Calculated properties

r2SCAN+rVV10 run on clean GaP(001)-(2×4), heterodimer-terminated, reaction PH2C(CH3)3(g) → PHC(CH3)3* + H* (dissociative adsorption; PHC(CH3)3 goes to the Ga atom and H to the P atom) at the two atoms of one dimer (bare Ga and bare P), 2.36 nm² cell finished: TS bond length of the new P-Ga bond = 2.38 Å, TS bond length of the new H-P bond = 1.74 Å, TS bond length of the scissile P-H bond = 1.71 Å, imaginary wavenumber of the transition state (lower limit) = 876 cm-1
HSE06 run on 4H-carborundum (P6₃mc), Ti–H defect pair (Ti_Si–Hᵢ), 4H polytype, charge 0, spin 1/2, on the quasi-cubic site of Si, about Cs symmetry, nucleus: Si with 4 C at 1.88 to 1.91 Å, 3.39 Å from the atom with the most spin (remark: this charge is never the stable one) finished: local spin population from Voronoi analysis = 0.016 electrons, spin-up minus spin-down s occupation in the atom's PAW sphere = 0.002 electrons, p-projected spin magnetization within the atom's PAW sphere = 0.002 electrons, Nd↑ − Nd↓ in the atom's PAW sphere = 0.004 electrons
BEEF-vdW on rescaled rev-vdW-DF2 geometries run on indiffusion of atomic silicon at the aluminum/ruthenium-terminated RuAl(110) surface, 1.3 Si atoms/nm², from its most stable site on the surface to that 2.15 to 4.3 Å deep (remark: not checked against measurements; the saddle leads to a state with a displaced host atom) finished: overall energy barrier without zero-point correction = 4.74 eV
RPBE run on GB diffusion of Au in the Σ5 (310)[001] symmetric tilt GB of fcc Rh (remark: the same calculation in r2SCAN missed its lab check) finished: Em of the Au–vacancy complex on Rh sites, ∥ [001] = 1.26 eV, Em of the Au–vacancy complex on Rh sites, ∥ [13̄0] = 1.24 eV
binary-encounter-Bethe (BEB) theory on Hartree-Fock orbitals with an ωB97M-V threshold run on gaseous Sn(tBu)(NMe2)2, name: (tert-butyl)bis(dimethylamido)tin (remark: this method missed its lab check) finished: σ_max (total electron-impact ionization) = 30.2 Å²
r2SCAN+rVV10//rev-vdW-DF2 run on reaction Al(N(CH3)2)2F* → Al(N(CH3)2)F* + N(CH3)2* on Al-terminated D023-ZrAl3(110) (remark: the same calculation in rev-vdW-DF2 missed its lab check) finished: activation energy from the adsorbed reactant = 0.88 eV, saddle-point energy with respect to the gaseous reactant = -2.46 eV
r2SCAN+rVV10 run on fluorinated anatase TiO2(001), with 4.7 terminal F per nm², after replacing 0.8 O per nm² by 2 F each, 1.28 nm² cell (remark: a rebuilt layer, which a real surface needn't reach; from a provisional projection) finished: mean ICOHP per F–Ti bond, added F with 1 Ti neighbours = -6.46 eV, average covalent bond order ICOBI between F and Ti for newly added F bonded to 1 Ti = 0.96
r2SCAN+rVV10 run on coherent periodic TiO₂/GeO₂ multilayer in the anatase structure with (001)-oriented layers, 1 and 1 cation planes in turn, stress-free, space group I-4m2, the ideal anatase cell's axes a ≤ b (remark: this method missed its lab check) finished: soft-mode fraction of the ionic dielectric constant along a = 0.52, soft-mode fraction of the ionic dielectric tensor component ε_ion,bb = 0.52
optB88-vdW//rev-vdW-DF2 run on dissociation of adsorbed SiHCl₃ into adsorbed SiHCl₂ and Cl on the Si/Ti-terminated Ti₅Si₃(0001) surface (remark: not checked against measurements; the program warned about an electronic state) finished: reaction energy at infinite separation of the adsorbed species = -1.89 eV
PBEsol on HSE06 geometries run on monoclinic zirconium(IV) oxide (P2₁/c), Ge–Sr defect pair (Ge_Zr–Sr_Zr), charge -1, spin 1/2, about C1 symmetry, nucleus: O with 3 Zr at 2.05 to 2.18 Å, 2.72 Å from the atom with the most spin (remark: this charge is never the stable one; the sign means little, as η is near 1) finished: ¹⁷O quadrupolar coupling constant CQ = -0.51 MHz
PBEsol on HSE06 geometries run on wurtzite aluminium nitride, O–Zr defect pair (O_N–Zr_Al), charge 0, spin 1, about Cs symmetry, nucleus: Zr with 4 N at 2.10 to 2.69 Å and 1 O at 2.21 Å, part of the defect and with the most spin (remark: not checked against measurements; the ground state is unsure) finished: ⁹¹Zr quadrupole coupling constant CQ = -11.7 MHz
LAK on r2SCAN geometries run on a-InGaO (In:Ga = 1:5), O atom (bonded to 1 In and 2 Ga; 2.64 Å from the defect) at interstitial H (charge -1; as H on metal; nearest metals In at 1.7 Å, Ga at 2.3 Å, Ga at 2.7 Å, Ga at 2.9 Å and Ga at 3.0 Å) (remark: such values missed their lab check; a learned potential made the glass; usually not the lowest form at this charge; includes a lasting rearrangement of the glass) finished: ¹⁷O NMR quadrupolar coupling parameter C_Q = 5.74 MHz
r2SCAN+rVV10 run on Ir(111) with no preadsorbed species, band of the symmetric Si-C stretch of CH3 bonded to Si (one mode per cell) at the reacting site after the step SiMe3* → SiMe2* + Me* (earlier: SiMe3(NMe2) dissociates at its bond to NMe2), 1.0 nm² cell (remark: not checked against measurements; the product may have lower forms) finished: integrated IR absorption intensity per cell, polarised along the surface normal = 14 km/mol
r2SCAN+rVV10 run on hydroxylated α-cristobalite SiO₂(101) (4.9 OH/nm², single silanols), etch step (*O)SiF(CH3)2 + H2O(g) → *OH + SiF(CH3)2(OH)(g) (H2O breaking the last Si-O back bond), 1.63 nm² cell finished: vacuum-referenced energy of the slab's highest occupied state after reaction and desorption of any volatile product = -8.33 eV, lowest unoccupied eigenvalue of the reacted slab, referenced to the vacuum level, with no gas-phase products present = -1.61 eV, dipole moment change Δμz per cell (z pointing out of the surface, after minus before the step, any volatile product removed) = -0.34 e Å
HSE06 on r2SCAN geometries run on GaN (hexagonal, P63mc) with 2.78% In occupancy on the Ga site (1.2×10²¹ cm⁻³), periodic array of neutral dopants, at the undoped r2SCAN lattice, no spin-orbit coupling (remark: this method missed its lab check) finished: computed dopant-induced band-gap change ΔEg between host-derived band edges = -0.054 eV
r2SCAN+rVV10 run on bridged organosilica glass (SiCOH) with 25% CH₂ and 75% O bridges (simulated as Si₃₂C₁₆O₄₈H₃₂), reaction Si-C + CH3OH → Si-OCH3 + H-C of one molecule with one Si-C bond, at one 1.85 Å bond picked as typical, with the attacked Si bonded to 2 O and 2 C, and the leaving C to 2 H and 2 Si at angles of 109°, 109° and 110° to the bond, in the product (remark: the glass is a bond-switching model) finished: Si···C separation of the attacked centre and the leaving atom = 3.40 Å, distance between the attacked Si and the O of the molecule = 1.62 Å, distance of the transferred hydrogen atom from the molecule's oxygen atom = 2.03 Å, leaving C–transferred H separation = 1.08 Å
PBEsol ΔSCF on HSE06 geometries run on Al₂O₃/In₀.₅Ga₀.₅As(001) stack (cation-terminated substrate), O atom (bonded to 3 Al at 1.76 to 1.84 Å; 3.4 Å from the defect's centre; 2.3 Å into the amorphous Al2O3 from the interface) at a Ga dangling bond (backed by two As and one O) with added F (charge 0; 0.1 Å into the In0.5Ga0.5As from the interface) in a stack (remark: atoms' shifts narrowly missed their lab check; one small model of the interface; the alloy is an ordered stand-in) finished: O 1s binding energy shift with respect to the same atom without the defect = -0.06 eV, O 1s chemical shift due to initial-state effects, relative to the same atom in the defect-free system = -0.12 eV, final-state contribution to the O 1s core-level shift relative to the same atom without the defect = 0.06 eV
r2SCAN run on NbSi2 (P6222), free-standing 0.87 nm diameter [0001] nanowire, 27 atoms per repeat, as Nb9Si18 (remark: not checked against measurements; partly reconstructed from the ideal cut; magnetic here, unlike the bulk, perhaps spuriously) finished: formation energy per atom relative to the parent bulk crystal at 0 K = 0.907 eV/atom, effective surface energy γ_eff at 0 K (excess energy per nominal area) = 2.17 J/m²
r2SCAN run on excess Mo atom in non-crystalline MgSiO₃, charge 0, mean over cells' lowest sites (remark: a learned potential made the glass) finished: Bader charge on the Mo atom = 0.56 e, spin moment of the whole cell (N↑ − N↓) = 4 μ_B
LDA run on wurtzite AlN with Ca on 16.7% of the cation sites and Zr on 16.7% of the cation sites, (0001) film at +1% biaxial strain, one quasi-random Al32Ca8Zr8N48 cell, uniform polarization reversal through the layered hexagonal structure (remark: not checked against measurements) finished: barrier height for polarization switching = 206.3 meV per formula unit, energy offset of the reversed-polarization state from the starting state, without dopant migration = -18.1 meV per formula unit, Ps = ΔP/2 along the c axis = 104.3 μC/cm²
r2SCAN molecular dynamics run on reconstructed β-Si₃N₄(0001) surface, free of adsorbates, one impact of a neutral 35 eV Ar atom, incident along the normal, aimed at a point 0.1 Å from the highest atom, which is N, on a line that passes 0.10 Å from N at the top and 1.47 Å from Si 0.6 Å below the top, slab at 0 K, depths below the host's highest atom, negative above it (remark: one trajectory, not a mean) finished: Ek(projectile) at t = 32.8 fs = 5.71 eV, Ek(projectile) at t = 47.2 fs = 2.80 eV, Ek(projectile) at t = 109.6 fs = 1.43 eV, Ek(projectile) at t = 154.6 fs = 1.77 eV, Ek(projectile) at t = 216 fs = 2.04 eV, Ek(projectile) at t = 254.7 fs = 2.09 eV
binary-encounter-Bethe (BEB) theory on G0W0 levels//ωB97X-D3(BJ) run on gaseous Ga(SiH3)2, name: bis(silyl)gallium (remark: not checked against measurements) finished: electron-impact TICS at 50 eV = 13.5 Å², electron-impact TICS at 70 eV = 13.4 Å², electron-impact TICS at 100 eV = 12.4 Å², electron-impact TICS at 200 eV = 9.28 Å², electron-impact TICS at 500 eV = 5.36 Å², electron-impact TICS at 1000 eV = 3.28 Å²
HSE06 on r2SCAN geometries run on β-Ga₂O₃:Te (C2/m) with [Te] = 1.6×10²¹ cm⁻³ (4.17% of the Ga sites), periodic array of neutral dopants, site beside 6 O, at the undoped r2SCAN lattice, site symmetry m, no spin-orbit coupling (remark: not checked against measurements; another form is close in energy, and other methods may prefer it) finished: computed Eg between filled and empty bands (doped supercell, sampled k-points) = 0.855 eV
r2SCAN+rVV10//rev-vdW-DF2 run on Cu(hfac) adsorbed on Al/Cu-terminated η2-CuAl(001) (axes b < c < a), hfac: hexafluoroacetylacetonate (remark: the same calculation in rev-vdW-DF2 missed its lab check) finished: ΔE_form, energy zero set by solid Cu and H₂O, CH₄, HF and H₂ gases = 7.76 eV